Calculated properties

bare θ-TaN(0001), ending in Ta, N atom (in C4H12NSi; bonded to 2 C and Si, and to Ta of the surface) of reacted SiMe2(NMe2)2 (split into C4H12NSi (on Ta) and C2H6N (on Ta)), coverage 1.12 per nm² by PBEsol ΔSCF on r²SCAN+rVV10 geometries (remark: its lab check passed, but had no case like this; the surface is metastable, as it has a lower form; other products may be lower) → N 1s binding energy (referenced to the Fermi level, calibrated to one measured line) 399.22 eV, XPS chemical shift of N 1s from the substrate component 0.99 eV
bare β-Si3N4(0001), surface N atom (bonded to 2 Si, and to C and Mg of the adsorbate; 0.5 Å below the adsorbate-free surface's top heavy atom) beside reacted MgCp2 (split into C5H5Mg (on N and Si) and C5H5 (on Si)), coverage 0.67 per nm² by HSE06 ΔSCF on r²SCAN+rVV10 geometries (remark: its lab check passed, but had no case like this; the surface is metastable, as it has a lower form; other products may be lower) → N 1s binding energy (referenced to the vacuum level of the adsorbate-free surface, calibrated to one measured line) 403.59 eV, XPS chemical shift of N 1s from the substrate component 0.94 eV
amorphous Al2O3 surface at a coverage of 7.2 OH per nm², N atom (bonded to 2 C and Mo) of intact adsorbed Mo(NtBu)2(NMe2)2, coverage 0.45 per nm² by r²SCAN ΔSCF on r²SCAN+rVV10 geometries (remark: its lab check passed, but had no case like this; one small patch, and a learned potential made the glass; the surface is metastable, as it has a lower form; at best metastable, as a reacted form is lower; a bond of the surface opens) → N 1s binding energy (referenced to the vacuum level of the adsorbate-free surface, calibrated to one measured line) 403.62 eV
hydroxylated (-111) surface of monoclinic ZrO2 with 4.5 bridging OH groups per nm², N atom (in C4H11N2Zr; bonded to 2 C and Zr, and to Zr of the surface) of the adsorbed product of the step O-Zr(NMe2)3* → O-Zr(NMe2)(NMeCH2)* + HNMe2 (earlier: Zr(NMe2)4 binds at O-H and loses NMe2 as HNMe2), coverage 0.75 per nm² by r²SCAN ΔSCF on r²SCAN+rVV10 geometries (remark: its lab check passed, but had no case like this; the product may have lower forms) → N 1s binding energy (referenced to the vacuum level of the adsorbate-free surface, calibrated to one measured line) 402.61 eV
clean (111) surface of copper, N atom (in C2H6N; bonded to 2 C, and to 2 Cu of the surface) of the adsorbed product of the step Ta(NMe2)5 → Ta(NMe2)4* + NMe2*, coverage 1.14 per nm² by PBEsol ΔSCF on r²SCAN+rVV10 geometries (remark: its lab check passed, but had no case like this; the product may have lower forms; the hole is probably overscreened in this small cell) → N 1s binding energy (referenced to the Fermi level, calibrated to one measured line) 398.05 eV
TiN(001)/m-HfO2(010)/TiN(001) (+3.7 O/nm²), N atom (bonded to 5 Ti at 2.04 to 2.10 Å; 2.3 Å from the defect's centre; 2.2 Å into the electrode from the electrode's outer plane) at a Ti vacancy (in the electrode's outer plane) in a stack by PBEsol ΔSCF on r²SCAN geometries (remark: atoms' shifts narrowly missed their lab check; one small model of the interface; includes a wider rearrangement of the stack; atoms move off their sites) → N 1s BE (vs. EF, calibrated to one measured line) 396.83 eV, EB(N 1s) − mean EB(N 1s, defect-free electrode interior) -0.55 eV, initial-state component of the N 1s binding-energy shift, referenced to the average peak position inside the electrode in the defect-free structure -0.52 eV, final-state (FS) part of the nitrogen 1s photoemission shift from the average line inside the electrode before the defect is introduced -0.03 eV
bare (100) face of TiN, N atom (in C2H6N; bonded to 2 C, and to Ti of the surface) of the adsorbed product of the step Hf(NMe2)3* → Hf(NMe2)2* + NMe2* (earlier: Hf(NMe2)4 dissociates at its bond to NMe2), coverage 0.86 per nm² by r²SCAN ΔSCF on r²SCAN+rVV10 geometries (remark: its lab check passed, but had no case like this; the program warned about the relaxation's electronic state; the product may have lower forms) → N 1s binding energy (referenced to the Fermi level, calibrated to one measured line) 397.82 eV, XPS chemical shift of N 1s from the substrate component 0.60 eV, initial-state contribution to the substrate-referenced nitrogen 1s binding-energy shift -0.33 eV, ΔBE_final(N 1s) vs. substrate peak 0.93 eV
(0001) face of wurtzite-structure ZnO after hydroxylation, carrying 5.6 OH bridges per nm², N atom (in C8H24N4Ta; bonded to 2 C and Ta, and to Zn of the surface) of the adsorbed product of the step O-H* + Ta(NMe2)5 → O-Ta(NMe2)4* + HNMe2, coverage 0.92 per nm² by HSE06 ΔSCF on r²SCAN+rVV10 geometries (remark: its lab check passed, but had no case like this; the slab has an unscreened polarization field; the slab's own field lowers the top's lines by roughly 0.2 eV against the substrate's; the product may have lower forms) → N 1s binding energy (referenced to the vacuum level of the adsorbate-free surface, calibrated to one measured line) 400.92 eV
bare (10-10) face of AlN, surface N atom (bonded to 3 Al, and to Ga of the adsorbate; level with the adsorbate-free surface's top heavy atom) beside intact adsorbed GaEt3, coverage 1.08 per nm² by HSE06 ΔSCF on r²SCAN+rVV10 geometries (remark: its lab check passed, but had no case like this; at best metastable, as a reacted form is lower) → N 1s binding energy (referenced to the vacuum level of the adsorbate-free surface, calibrated to one measured line) 401.06 eV, XPS chemical shift of N 1s from the substrate component -0.06 eV
H-terminated Si(100)-(2×1) (one H per dimer atom), N atom (in C6H18N3V; bonded to 2 C and V; one of 3 alike) of the adsorbed product of the step Si-H* + V(NMe2)4 → Si-V(NMe2)3* + HNMe2, coverage 0.85 per nm² by HSE06 ΔSCF on r²SCAN+rVV10 geometries (remark: its lab check passed, but had no case like this; the product may have lower forms) → N 1s binding energy (referenced to the vacuum level of the adsorbate-free surface, calibrated to one measured line) 402.63 eV
clean (110) surface of molybdenum, N atom (in C2H6NSi; bonded to 2 C and Si) of reacted SiH3(NMe2) (split into C2H6NSi (on Mo) and 3 × H (on Mo)), coverage 0.89 per nm² by r²SCAN ΔSCF on r²SCAN+rVV10 geometries (remark: its lab check passed, but had no case like this; other products may be lower) → N 1s binding energy (referenced to the Fermi level, calibrated to one measured line) 398.34 eV
bare m-HfO2(001) surface, N atom (in C3H10NSi; bonded to H and Si, and to 2 Hf of the surface) of reacted SiMe3(NHSiMe3) (split into C3H10NSi (on Hf) and C3H9Si (on O)), coverage 0.95 per nm² by r²SCAN ΔSCF on r²SCAN+rVV10 geometries (remark: its lab check passed, but had no case like this; the surface is metastable, as it has a lower form; other products may be lower) → N 1s binding energy (referenced to the vacuum level of the adsorbate-free surface, calibrated to one measured line) 402.73 eV
nitrided GeO2 film on the Ge(001) substrate, N atom (bonded to 3 Ge at 1.82 to 1.92 Å; 3.7 Å from the defect's centre; 0.9 Å into the amorphous GeO2 from the interface) at a Ge dangling bond (backed by three Ge) (charge -1; 0.5 Å into the Ge from the interface) in a stack by PBEsol ΔSCF on HSE06 geometries (remark: atoms' shifts narrowly missed their lab check; one small model of the interface) → N 1s BE (vs. Ge VBM, calibrated to one measured peak) 397.71 eV
bare (10-10) face of GaN, surface N atom (bonded to H and 3 Ga; level with the adsorbate-free surface's top heavy atom) beside the adsorbed product of the step NH3 → NH2* + H* (NH3 dissociates at a bond to H), coverage 1.01 per nm² by PBEsol ΔSCF on r²SCAN+rVV10 geometries (remark: its lab check passed, but had no case like this; the product may have lower forms) → N 1s binding energy (referenced to the vacuum level of the adsorbate-free surface, calibrated to one measured line) 403.07 eV, XPS chemical shift of N 1s from the substrate component 0.99 eV